First-principles data

surface-fluorinated α-Al₂O₃(0001), 10.2 F nm⁻², top Al atom (originally bonded to 3 F and 3 O) carrying 2 hfac (the surface has 2 F fewer), reconstructed surface, 1.37 nm² cell / r2SCAN+rVV10 (remark: a state may be metastable; the surface has many rebuilt forms, and lower ones may exist) / distance the Al atom is displaced outwards 0.01 angstrom